Simulation summary

the aqueous cleavage of the Ge-Si bond of GeH2(SiH3)-SiH3 (a cluster model of SiGe) by HF with H3O⁺, 3 further explicit waters, etchant at 1 mol/L, its parts already together, direct path with no adduct
functional: ωB97M-V/SMD//B3LYP-D4
remark: this method missed its lab check
ΔG(separated reactants → reactant complex) at 25 °C: 32.5 kJ mol⁻¹
ΔG‡(TS1) from separated reactants for Ge–F formation, Ge–Si cleavage and H transfer at 25 °C: 239.2 kJ mol⁻¹
Gibbs energy with respect to the infinitely separated reactants of the intermediate with the bond cleaved and a new group attached to the centre at 25 °C: 234.0 kJ mol⁻¹
free energy of the hydrogen-transfer transition state TS2 with respect to the isolated reactants at 25 °C: 236.4 kJ mol⁻¹
Gibbs free energy of the product complex relative to the separated reactants at 25 °C: 12.8 kJ mol⁻¹

the aqueous cleavage of the Si-N bond of Si(NH2)3-NHSiH3 (a cluster model of silicon nitride) by H3PO4, 3 further explicit waters, etchant at 1 mol/L, associative path
functional: PBE0-D3(BJ)/SMD//B3LYP-D4
remark: this method missed its lab check
ΔG(separated reactants → reactant complex) at 25 °C: -22.7 kJ mol⁻¹
Gibbs energy of activation Δ‡G for TS1 measured from the isolated reactants (formation of the Si-O bond, 25 °C): 4.6 kJ mol⁻¹
ΔG for forming the first intermediate, an adduct, from the separate reactants at 25 °C: -41.2 kJ mol⁻¹
free energy of the second transition state (2 hydrogen transfers) with respect to the isolated reactants at 25 °C: -31.1 kJ mol⁻¹
G(INT2, adduct) − G(separated reactants) at 25 °C: -74.9 kJ mol⁻¹
G$_{rel}$ of the 3rd TS (2 H transfers, T = 25 °C, separated reactants as reference): -29.2 kJ mol⁻¹

the aqueous cleavage of the Zn-O bond of Zn(OH)(H2O)2-OSn(OH)3 (a cluster model of an oxide of In, Ga, Zn or Sn, such as IGZO or ITO) by HCl, 3 further explicit waters, etchant at 1 mol/L, its parts already together, a path on which the metal first binds the new group
functional: ωB97M-V/C-PCM//B3LYP-D4
remark: this method missed its lab check; includes the metal's uptake of water; the metal may hold too few waters; forms with a further bridge, which can be much lower, were left out
ΔG(separated reactants → reactant complex) at 25 °C: -143.3 kJ mol⁻¹
Gibbs energy of activation Δ‡G for TS1 measured from the isolated reactants (formation of the Zn-Cl bond, 25 °C): -129.6 kJ mol⁻¹
ΔG(separated reactants → intermediate) at 25 °C, with the bond still intact and a new ligand other than water on the metal: -165.2 kJ mol⁻¹
free energy of the second transition state (Zn–O bond breaking) relative to the isolated reactants at 25 °C: -141.7 kJ mol⁻¹
Gibbs free energy of the product complex relative to the separated reactants at 25 °C: -154.7 kJ mol⁻¹

the aqueous cleavage of the Si-O bond of Si(CH3)3-OSiH3 (a cluster model of a low-k organosilicate) by H3PO4 with H3O⁺, 3 further explicit waters, etchant at 1 mol/L, its parts already together, direct path with no adduct
functional: ωB97M-V/C-PCM//B3LYP-D4
remark: this method missed its lab check
ΔG(separated reactants → reactant complex) at 25 °C: 29.6 kJ mol⁻¹
ΔG$_{TS}$ vs. isolated reactants (Si–O formation + Si–O scission + 2 H transfers, T = 25 °C): 85.8 kJ mol⁻¹
Gibbs free energy of the product complex relative to the separated reactants at 25 °C: 27.3 kJ mol⁻¹

the aqueous cleavage of the Si-F bond of Si(SiH3)3-F (a cluster model of silicon after a halogen's etch) by acid hydrolysis with H3O⁺, no further explicit waters, etchant at 1 mol/L, direct path with no adduct
functional: r2SCAN-D4/SMD//B3LYP-D4
remark: this method missed its lab check; with so few waters the separated reactants lie too high, so the etchant seems too reactive
ΔG(separated reactants → reactant complex) at 25 °C: 20.7 kJ mol⁻¹
Gibbs energy at 25 °C of the activated complex (forming Si···O, breaking Si···F, transfer of H) minus that of the isolated reactants: 185.8 kJ mol⁻¹
Gibbs free energy of the product complex relative to the separated reactants at 25 °C: 74.5 kJ mol⁻¹

HF-induced splitting of Sn(OH)$_{2}$F-OSn(OH)$_{3}$ (SnO$_{2}$ model cluster) at its Sn–O bond under aqueous conditions, 3 further explicit waters, etchant at 1 mol/L, a path on which the metal first binds the new group
functional: r2SCAN-D4/SMD//B3LYP-D4
remark: this method missed its lab check; includes the metal's uptake of water; the metal may hold too few waters; forms with a further bridge, which can be much lower, were left out
ΔG(separated reactants → reactant complex) at 25 °C: -95.7 kJ mol⁻¹
ΔG‡(TS1) relative to separated reactants (Sn–F formation + 2 H transfers, 25 °C): -76.1 kJ mol⁻¹
ΔG(separated reactants → intermediate) at 25 °C, with the bond still intact and a new ligand other than water on the metal: -122.4 kJ mol⁻¹
Gibbs free energy of the product complex relative to the separated reactants at 25 °C: -113.9 kJ mol⁻¹

aqueous reaction of the HF$_{2}$⁻ ion with Hf(OH)$_{3}$-NH$_{2}$ (a model cluster for the oxidised surface of hafnium nitride) that breaks the Hf–N bond, 3 further explicit waters, etchant at 1 mol/L, a path on which the metal first binds the new group
functional: ωB97M-V/SMD//B3LYP-D4
remark: this method missed its lab check; includes the metal's uptake of water; the metal may hold too few waters
ΔG(separated reactants → reactant complex) at 25 °C: -122.8 kJ mol⁻¹
Gibbs energy of activation Δ‡G for TS1 measured from the isolated reactants (formation of the Hf-F bond, 25 °C): -89.9 kJ mol⁻¹
free energy of intermediate 1 (bond not yet cleaved, new ligand other than water bound to the metal) at 25 °C with respect to the separated reactants: -163.1 kJ mol⁻¹
ΔG of TS2 vs. separated reactants (Hf–F formation, 25 °C): -115.2 kJ mol⁻¹
second-intermediate free energy referenced to the free reactants (bond not yet broken, entering group other than water bonded to the metal, 25 °C): -194.1 kJ mol⁻¹
Gibbs free energy change from the isolated reactants to transition state 3 (hafnium–nitrogen bond scission) at 25 °C: -141.1 kJ mol⁻¹

the aqueous cleavage of the Si-N bond of Si(OH)3-NHCH3 (a cluster model of SiCN) by HF2⁻, 3 further explicit waters, etchant at 1 mol/L, associative path
functional: DLPNO-CCSD(T)/CBS//B3LYP-D4 plus ωB97M-V/SMD solvation
remark: this method missed its lab check
ΔG(separated reactants → reactant complex) at 25 °C: 3.2 kJ mol⁻¹
Gibbs energy of activation Δ‡G for TS1 measured from the isolated reactants (formation of the Si-F bond, 25 °C): 29.6 kJ mol⁻¹
Gibbs free energy change for forming the intermediate adduct from the separated reactants at 25 °C: -34.4 kJ mol⁻¹
free energy of the second transition state (Si–N bond breaking) relative to the isolated reactants at 25 °C: -22.8 kJ mol⁻¹
Gibbs free energy of the product complex relative to the separated reactants at 25 °C: -53.7 kJ mol⁻¹

hydrolytic cleavage of the silicon–oxygen bond of the SiO$_{2}$ model compound SiF$_{3}$-OSi(OH)F$_{2}$ by H$_{3}$O⁺ in aqueous acid, 3 further explicit waters, etchant at 1 mol/L, associative path
functional: ωB97M-V/C-PCM//B3LYP-D4
remark: this method missed its lab check; probably too high, as the hydronium must stay beside the bond
ΔG(separated reactants → reactant complex) at 25 °C: 43.0 kJ mol⁻¹
Gibbs energy of activation Δ‡G for TS1 measured from the isolated reactants (formation of the Si-O bond, 25 °C): 70.9 kJ mol⁻¹
Gibbs free energy change for forming the intermediate adduct from the separated reactants at 25 °C: 57.3 kJ mol⁻¹
Gibbs free energy of TS2 (Si–O bond cleavage with 2 H transfers) relative to the separated reactants at 25 °C: 99.6 kJ mol⁻¹
Gibbs free energy of the product complex relative to the separated reactants at 25 °C: 69.0 kJ mol⁻¹

breaking of the germanium–silicon bond of Ge(OSiH$_{3}$)(SiH$_{3}$)$_{2}$-SiH$_{3}$, a cluster mimicking SiGe covered by its native oxide, by the HF$_{2}$⁻ ion in water, 3 further explicit waters, etchant at 1 mol/L, associative path
functional: ωB97M-V/C-PCM//B3LYP-D4
remark: this method missed its lab check
ΔG(separated reactants → reactant complex) at 25 °C: 38.6 kJ mol⁻¹
ΔG‡(TS1) relative to separated reactants (Ge–F formation + 2 H transfers, 25 °C): 43.0 kJ mol⁻¹
Gibbs free energy change for forming the intermediate adduct from the separated reactants at 25 °C: 39.3 kJ mol⁻¹
Gibbs energy of the second transition state relative to the separated reactants (Ge-F forms, Ge-Si breaks and 2 H transfers, 25 °C): 149.6 kJ/mol
Gibbs free energy of the product complex relative to the separated reactants at 25 °C: -4.0 kJ mol⁻¹

aqueous cleavage of the Zn-O bond of Zn(OH)(H2O)2-OSn(OH)3 (a cluster model of an oxide of In, Ga, Zn or Sn, such as IGZO or ITO) by HF with H3O⁺, 3 further explicit waters, etchant at 1 mol/L, its parts already together, a path on which the metal first binds the new group
functional: PBE0-D3(BJ)/SMD//B3LYP-D4
remark: this method missed its lab check; includes the metal's uptake of water; the metal may hold too few waters; forms with a further bridge, which can be much lower, were left out
ΔG(separated reactants → reactant complex) at 25 °C: -113.1 kJ mol⁻¹
Gibbs energy of activation Δ‡G for TS1 measured from the isolated reactants (formation of the Zn-F bond, 25 °C): -104.2 kJ mol⁻¹
free energy of intermediate 1 (bond not yet cleaved, new ligand other than water bound to the metal) at 25 °C with respect to the separated reactants: -119.7 kJ mol⁻¹
free energy of the hydrogen-transfer transition state TS2 with respect to the isolated reactants at 25 °C: -102.9 kJ mol⁻¹
second-intermediate free energy referenced to the free reactants (bond not yet broken, entering group other than water bonded to the metal, 25 °C): -113.3 kJ mol⁻¹
Gibbs free energy of the product complex relative to the separated reactants at 25 °C: -109.3 kJ mol⁻¹

aqueous-phase B–O bond scission by H2O, assisted by HF, in the B(OH)$_{2}$–OSi(OH)$_{3}$ cluster model of borosilicate glass, 3 further explicit waters, etchant at 1 mol/L, associative path
functional: PBE0-D3(BJ)/SMD//B3LYP-D4
remark: this method missed its lab check
ΔG(separated reactants → reactant complex) at 25 °C: 13.5 kJ mol⁻¹
Gibbs energy of activation Δ‡G for TS1 measured from the isolated reactants (formation of the B-O bond, 25 °C): 52.6 kJ mol⁻¹
Gibbs free energy change for forming the intermediate adduct from the separated reactants at 25 °C: 40.5 kJ mol⁻¹
Gibbs free energy of TS2 (B–O bond cleavage with 3 H transfers) relative to the separated reactants at 25 °C: 51.7 kJ mol⁻¹
Gibbs free energy of the product complex relative to the separated reactants at 25 °C: 17.4 kJ mol⁻¹

the aqueous cleavage of the Si-Ge bond of SiH2(GeH3)-GeH3 (a cluster model of SiGe) by HF with acetic acid, 3 further explicit waters, etchant at 1 mol/L, its parts already together, associative path
functional: LC-ωPBE-D3(BJ)/SMD//B3LYP-D4
remark: this method missed its lab check
ΔG(separated reactants → reactant complex) at 25 °C: 34.0 kJ mol⁻¹
ΔG‡(TS1) relative to separated reactants (Si–F formation + 2 H transfers, 25 °C): 78.2 kJ mol⁻¹
ΔG for forming the first intermediate, an adduct, from the separate reactants at 25 °C: 80.9 kJ mol⁻¹
relative Gibbs energy ΔG of INT2 (bond cleaved, incoming group bound to the central atom, 25 °C, separated reactants as zero): 111.2 kJ mol⁻¹
Gibbs free energy of the product complex relative to the separated reactants at 25 °C: -33.3 kJ mol⁻¹

the aqueous cleavage of the Si-O bond of Si(OH)3-OPO(OH)2 (a cluster model of phosphosilicate glass) by HF2⁻, 3 further explicit waters, etchant at 1 mol/L, associative path
functional: PBE0-D3(BJ)/SMD//B3LYP-D4
remark: this method missed its lab check
ΔG(separated reactants → reactant complex) at 25 °C: -37.4 kJ mol⁻¹
ΔG‡(TS1) relative to separated reactants (Si–F formation + 2 H transfers, 25 °C): -1.5 kJ mol⁻¹
Gibbs free energy change for forming the intermediate adduct from the separated reactants at 25 °C: -36.4 kJ mol⁻¹
free energy of the second transition state (Si–O bond breaking) relative to the isolated reactants at 25 °C: -15.5 kJ mol⁻¹
Gibbs free energy of the product complex relative to the separated reactants at 25 °C: -43.4 kJ mol⁻¹

aqueous cleavage of the Si-H bond of Si(OSiH3)3-H (a cluster model of silicon's native oxide) by water, 3 further explicit waters, in pure water, associative path
functional: r2SCAN-D4/SMD//B3LYP-D4
remark: this method missed its lab check
ΔG(separated reactants → reactant complex) at 25 °C: 24.5 kJ mol⁻¹
ΔG‡(TS1) relative to separated reactants (Si–O formation + 2 H transfers, 25 °C): 74.1 kJ mol⁻¹
Gibbs free energy change for forming the intermediate adduct from the separated reactants at 25 °C: 68.8 kJ mol⁻¹
free energy of the Si–H cleavage/H-transfer transition state TS2 at 25 °C relative to the reactants at infinite separation: 87.3 kJ mol⁻¹
Gibbs free energy of the product complex relative to the separated reactants at 25 °C: -72.6 kJ mol⁻¹

aqueous-phase scission of the germanium–silicon bond in Ge(SiH$_{3}$)(OH)$_{2}$-SiH$_{3}$ (a molecular model for SiGe) by the F⁻ ion, 6 further explicit waters, etchant at 1 mol/L, direct path with no adduct
functional: PBE0-D3(BJ)/SMD//B3LYP-D4
remark: this method missed its lab check
ΔG(separated reactants → reactant complex) at 25 °C: -0.5 kJ mol⁻¹
Gibbs energy at 25 °C of transition state 1 (Ge–F formation with Ge–Si scission) with respect to the infinitely separated reactants: 121.8 kJ mol⁻¹
Gibbs energy with respect to the infinitely separated reactants of the intermediate with the bond cleaved and a new group attached to the centre at 25 °C: 108.6 kJ mol⁻¹
free energy of the hydrogen-transfer transition state TS2 with respect to the isolated reactants at 25 °C: 106.5 kJ mol⁻¹
Gibbs free energy of the product complex relative to the separated reactants at 25 °C: 24.3 kJ mol⁻¹

the aqueous cleavage of the Si-Si bond of Si(SiH3)F2-SiH3 (a cluster model of silicon) by OH⁻, 3 further explicit waters, etchant at 1 mol/L, associative path
functional: ωB97M-V/SMD//B3LYP-D4
remark: this method missed its lab check
ΔG(separated reactants → reactant complex) at 25 °C: 26.8 kJ mol⁻¹
ΔG‡(TS1) relative to separated reactants (Si–O formation + 2 H transfers, 25 °C): 31.5 kJ mol⁻¹
ΔG for forming the first intermediate, an adduct, from the separate reactants at 25 °C: -56.8 kJ mol⁻¹
ΔG(separated reactants → TS2) for Si–Si bond cleavage at 25 °C: -13.4 kJ mol⁻¹
relative Gibbs energy ΔG of INT2 (bond cleaved, incoming group bound to the central atom, 25 °C, separated reactants as zero): -23.5 kJ mol⁻¹
G$_{rel}$ of the 3rd TS (2 H transfers, T = 25 °C, separated reactants as reference): -14.2 kJ mol⁻¹

Ta-O scission by HOAc (aqueous, Ta$_{2}$O$_{5}$ modeled as the cluster TaO(OH)$_{2}$-OTaO(OH)$_{2}$), 3 further explicit waters, etchant at 1 mol/L, a path on which the metal first binds the new group
functional: ωB97M-V/C-PCM//B3LYP-D4
remark: this method missed its lab check; includes the metal's uptake of water; the metal may hold too few waters; forms with a further bridge, which can be much lower, were left out
ΔG(separated reactants → reactant complex) at 25 °C: -94.7 kJ mol⁻¹
Gibbs energy of activation Δ‡G for TS1 measured from the isolated reactants (formation of the Ta-O bond, 25 °C): -101.0 kJ mol⁻¹
free energy of intermediate 1 (bond not yet cleaved, new ligand other than water bound to the metal) at 25 °C with respect to the separated reactants: -152.9 kJ mol⁻¹
free energy of the hydrogen-transfer transition state TS2 with respect to the isolated reactants at 25 °C: -137.4 kJ mol⁻¹
second-intermediate free energy referenced to the free reactants (bond not yet broken, entering group other than water bonded to the metal, 25 °C): -139.0 kJ mol⁻¹
Gibbs free energy change from the isolated reactants to transition state 3 (tantalum–oxygen bond scission) at 25 °C: -62.9 kJ mol⁻¹

aqueous cleavage of the Si-N bond of Si(OSi(OH)3)(OH)2-NHSiH3 (a cluster model of nitride with silica on it) by water, 3 further explicit waters, in pure water, associative path
functional: LC-ωPBE-D3(BJ)/SMD//B3LYP-D4
remark: this method missed its lab check
ΔG(separated reactants → reactant complex) at 25 °C: 5.5 kJ mol⁻¹
Gibbs energy of activation Δ‡G for TS1 measured from the isolated reactants (formation of the Si-O bond, 25 °C): 76.6 kJ mol⁻¹
ΔG for forming the first intermediate, an adduct, from the separate reactants at 25 °C: 65.6 kJ mol⁻¹
G(INT2, adduct) − G(separated reactants) at 25 °C: 19.9 kJ mol⁻¹
Gibbs free energy change from the isolated reactants to transition state 3 (silicon–nitrogen bond scission) at 25 °C: 26.1 kJ mol⁻¹
Gibbs free energy of the product complex relative to the separated reactants at 25 °C: -22.4 kJ mol⁻¹

H$_{3}$PO$_{4}$-induced splitting of Sc(OH)$_{2}$(H$_{2}$O)-OSc(OH)$_{2}$(H$_{2}$O) (Sc$_{2}$O$_{3}$ model cluster) at its Sc–O bond under aqueous conditions, 3 further explicit waters, etchant at 1 mol/L, a path on which the metal first binds the new group
functional: ωB97M-V/C-PCM//B3LYP-D4
remark: this method missed its lab check; includes the metal's uptake of water; the metal may hold too few waters; forms with a further bridge, which can be much lower, were left out
ΔG(separated reactants → reactant complex) at 25 °C: -97.3 kJ mol⁻¹
Gibbs energy of activation Δ‡G for TS1 measured from the isolated reactants (formation of the Sc-O bond, 25 °C): -103.8 kJ mol⁻¹
ΔG(separated reactants → intermediate) at 25 °C, with the bond still intact and a new ligand other than water on the metal: -170.7 kJ mol⁻¹
free energy of the second transition state (Sc–O bond breaking) relative to the isolated reactants at 25 °C: -102.5 kJ mol⁻¹
Gibbs free energy of the product complex relative to the separated reactants at 25 °C: -109.9 kJ mol⁻¹

Si–C bond hydrolysis of the low-k SiCOH model cluster SiF$_{3}$-CH$_{3}$ in liquid water, 3 further explicit waters, in pure water, associative path
functional: DLPNO-CCSD(T)/CBS//B3LYP-D4 plus ωB97M-V/SMD solvation
remark: this method missed its lab check
ΔG(separated reactants → reactant complex) at 25 °C: 24.6 kJ mol⁻¹
Gibbs energy of activation Δ‡G for TS1 measured from the isolated reactants (formation of the Si-O bond, 25 °C): 39.5 kJ mol⁻¹
Gibbs free energy change for forming the intermediate adduct from the separated reactants at 25 °C: 34.3 kJ mol⁻¹
Gibbs free energy change from the separate reactants to transition state 2 (Si–C bond rupture with 2 H transfers) at 25 °C: 166.3 kJ mol⁻¹
Gibbs free energy of the product complex relative to the separated reactants at 25 °C: -48.1 kJ mol⁻¹

Si-N cleavage by F⁻(aq) + NH$_{4}$⁺(aq) in Si(NH$_{2}$)$_{2}$(OH)-NHSiH$_{3}$ (SiN cluster model), 3 further explicit waters, etchant at 1 mol/L, its parts already together, associative path
functional: ωB97M-V/SMD//B3LYP-D4
remark: this method missed its lab check
ΔG(separated reactants → reactant complex) at 25 °C: 12.8 kJ mol⁻¹
Gibbs energy of activation Δ‡G for TS1 measured from the isolated reactants (formation of the Si-F bond, 25 °C): 43.4 kJ mol⁻¹
ΔG for forming the first intermediate, an adduct, from the separate reactants at 25 °C: 28.9 kJ mol⁻¹
G(INT2, adduct) − G(separated reactants) at 25 °C: -16.2 kJ mol⁻¹
relative Gibbs energy of intermediate 3 (adduct, 25 °C, separated reactants = 0): 7.4 kJ mol⁻¹
ΔG$_{TS4}$ relative to the sum of the isolated reactants (H transfer, T = 25 °C): 39.7 kJ mol⁻¹

the aqueous cleavage of the Hf-N bond of Hf(OH)3-NHHf(OH)3 (a cluster model of the oxidised surface of a nitride of Hf) by HCl, 3 further explicit waters, etchant at 1 mol/L, its parts already together, a path on which the metal first binds the new group
functional: PBE0-D3(BJ)/SMD//B3LYP-D4
remark: this method missed its lab check; includes the metal's uptake of water; the metal may hold too few waters; forms with a further bridge, which can be much lower, were left out
ΔG(separated reactants → reactant complex) at 25 °C: -166.9 kJ mol⁻¹
Gibbs energy of activation Δ‡G for TS1 measured from the isolated reactants (formation of the Hf-Cl bond, 25 °C): -139.4 kJ mol⁻¹
ΔG(separated reactants → intermediate) at 25 °C, with the bond still intact and a new ligand other than water on the metal: -183.7 kJ mol⁻¹
free energy of the second transition state (Hf–N bond breaking) relative to the isolated reactants at 25 °C: -126.8 kJ mol⁻¹
Gibbs free energy of the product complex relative to the separated reactants at 25 °C: -216.4 kJ mol⁻¹

the aqueous cleavage of the Si-N bond of Si(NH2)3-NHSiH3 (a cluster model of silicon nitride) by water (helped by H2SO4), 3 further explicit waters, etchant at 1 mol/L, its parts already together, associative path
functional: ωB97M-V/SMD//B3LYP-D4
remark: this method missed its lab check
ΔG(separated reactants → reactant complex) at 25 °C: -35.3 kJ mol⁻¹
Gibbs energy of activation Δ‡G for TS1 measured from the isolated reactants (formation of the Si-O bond, 25 °C): -32.2 kJ mol⁻¹
ΔG for forming the first intermediate, an adduct, from the separate reactants at 25 °C: -61.4 kJ mol⁻¹
G(INT2, adduct) − G(separated reactants) at 25 °C: -90.3 kJ mol⁻¹
free energy of the H-transfer transition state TS3 relative to the isolated reactants at 25 °C: -88.2 kJ mol⁻¹
relative Gibbs energy of intermediate 3 (adduct, 25 °C, separated reactants = 0): -104.0 kJ mol⁻¹

HF-induced Ge-H cleavage in GeH(GeH$_{3}$)$_{2}$-H (Ge cluster model, aqueous), 3 further explicit waters, etchant at 1 mol/L, direct path with no adduct
functional: PBE0-D3(BJ)/SMD//B3LYP-D4
remark: this method missed its lab check
ΔG(separated reactants → reactant complex) at 25 °C: 27.8 kJ mol⁻¹
ΔG$_{TS}$ relative to the free reactants at 25 °C (Ge–F formed, Ge–H broken, 4 H transferred): 141.1 kJ mol⁻¹
Gibbs free energy of the product complex relative to the separated reactants at 25 °C: 29.2 kJ mol⁻¹

aqueous-phase B–F hydrolysis of [BF$_{3}$–F]⁻ with H$_{3}$O⁺ acting as the acid, 3 further explicit waters, etchant at 1 mol/L, direct path with no adduct
functional: ωB97M-V/C-PCM//B3LYP-D4
remark: this method missed its lab check
ΔG(separated reactants → reactant complex) at 25 °C: 23.9 kJ mol⁻¹
free-energy barrier from the separated reactants at 25 °C for forming B–O and breaking B–F with 2 H transfers: 107.2 kJ mol⁻¹
Gibbs free energy of the product complex relative to the separated reactants at 25 °C: 46.6 kJ mol⁻¹

aqueous-phase scission of the silicon–oxygen bond in Si(OH)$_{3}$-OSi(OSiH$_{3}$)$_{3}$ (a molecular model for SiO$_{2}$) by the F⁻ ion, 3 further explicit waters, etchant at 1 mol/L, associative path
functional: ωB97M-V/SMD//B3LYP-D4
remark: this method missed its lab check
ΔG(separated reactants → reactant complex) at 25 °C: 11.6 kJ mol⁻¹
Gibbs energy of activation Δ‡G for TS1 measured from the isolated reactants (formation of the Si-F bond, 25 °C): 24.5 kJ mol⁻¹
Gibbs free energy change for forming the intermediate adduct from the separated reactants at 25 °C: 12.1 kJ mol⁻¹
free energy of the second transition state (Si–O bond breaking) relative to the isolated reactants at 25 °C: 44.5 kJ mol⁻¹
Gibbs free energy of the product complex relative to the separated reactants at 25 °C: 35.1 kJ mol⁻¹

the aqueous cleavage of the Y-O bond of Y(OH)2(H2O)-OY(OH)2(H2O) (a cluster model of Y2O3) by F⁻, 3 further explicit waters, etchant at 1 mol/L, a path on which the metal first binds the new group
functional: PBE0-D3(BJ)/SMD//B3LYP-D4
remark: this method missed its lab check; includes the metal's uptake of water; the metal may hold too few waters; forms with a further bridge, which can be much lower, were left out
ΔG(separated reactants → reactant complex) at 25 °C: -38.2 kJ mol⁻¹
Gibbs energy of activation Δ‡G for TS1 measured from the isolated reactants (formation of the Y-F bond, 25 °C): 5.2 kJ mol⁻¹
ΔG(separated reactants → intermediate) at 25 °C, with the bond still intact and a new ligand other than water on the metal: -61.1 kJ mol⁻¹
free energy of the second transition state (Y–O bond breaking) relative to the isolated reactants at 25 °C: -6.9 kJ mol⁻¹
Gibbs free energy of the product complex relative to the separated reactants at 25 °C: -9.6 kJ mol⁻¹

cleavage of the Al–O bond by aqueous OH⁻ in the AlF$_{2}$(H$_{2}$O)-OAl(OH)$_{2}$(H$_{2}$O) cluster model of Al$_{2}$O$_{3}$, 3 further explicit waters, etchant at 1 mol/L, hydrolysis
functional: ωB97M-V/SMD//B3LYP-D4
remark: this method missed its lab check; includes the metal's uptake of water; the metal may hold too few waters; forms with a further bridge, which can be much lower, were left out
ΔG(separated reactants → reactant complex) at 25 °C: -60.3 kJ mol⁻¹
ΔG$_{TS}$ relative to the free reactants for Al–O bond scission at 25 °C: -41.7 kJ mol⁻¹
Gibbs free energy of the product complex relative to the separated reactants at 25 °C: -57.8 kJ mol⁻¹

wet-etch reaction in which aqueous HF$_{2}$⁻ breaks the Si-Si bond of silicon modeled as a Si(OH)$_{3}$-SiH$_{3}$ cluster, 2 further explicit waters, etchant at 1 mol/L, associative path
functional: DLPNO-CCSD(T)/CBS//B3LYP-D4 plus ωB97M-V/SMD solvation
remark: this method missed its lab check
ΔG(separated reactants → reactant complex) at 25 °C: 7.2 kJ mol⁻¹
Gibbs energy of activation Δ‡G for TS1 measured from the isolated reactants (formation of the Si-F bond, 25 °C): 50.6 kJ mol⁻¹
Gibbs free energy change for forming the intermediate adduct from the separated reactants at 25 °C: 28.6 kJ mol⁻¹
free energy of the second transition state (Si–Si bond breaking with hydrogen transfer) with respect to the isolated reactants at 25 °C: 52.1 kJ mol⁻¹
Gibbs free energy of the product complex relative to the separated reactants at 25 °C: -111.1 kJ mol⁻¹

the aqueous cleavage of the Sn-N bond of Sn(OH)3-NHSn(OH)3 (a cluster model of the oxidised surface of a nitride of Sn) by HF with H3O⁺, 3 further explicit waters, etchant at 1 mol/L, its parts already together, a path on which the metal first binds the new group
functional: ωB97M-V/SMD//B3LYP-D4
remark: this method missed its lab check; includes the metal's uptake of water; the metal may hold too few waters; forms with a further bridge, which can be much lower, were left out
ΔG(separated reactants → reactant complex) at 25 °C: -111.9 kJ mol⁻¹
Gibbs energy of activation Δ‡G for TS1 measured from the isolated reactants (formation of the Sn-F bond, 25 °C): -97.6 kJ mol⁻¹
ΔG(separated reactants → intermediate) at 25 °C, with the bond still intact and a new ligand other than water on the metal: -167.8 kJ mol⁻¹
free energy of the second transition state (Sn–N bond breaking) relative to the isolated reactants at 25 °C: -86.4 kJ mol⁻¹
Gibbs free energy of the product complex relative to the separated reactants at 25 °C: -165.7 kJ mol⁻¹

HF/H$_{3}$PO$_{4}$-induced Si–O scission in Si(OH)F$_{2}$-OSiH$_{3}$ (a cluster mimicking SiO$_{2}$) in aqueous medium, 3 further explicit waters, etchant at 1 mol/L, its parts already together, associative path
functional: LC-ωPBE-D3(BJ)/SMD//B3LYP-D4
remark: this method missed its lab check
ΔG(separated reactants → reactant complex) at 25 °C: 14.1 kJ mol⁻¹
Gibbs free energy difference ΔG at 25 °C of transition state 1 (Si-F formation accompanied by H transfer) with respect to the sum of the isolated reactants: 38.1 kJ mol⁻¹
ΔG for forming the first intermediate, an adduct, from the separate reactants at 25 °C: 17.2 kJ mol⁻¹
G(INT2, adduct) − G(separated reactants) at 25 °C: 45.8 kJ mol⁻¹
Gibbs free energy of the product complex relative to the separated reactants at 25 °C: 26.2 kJ mol⁻¹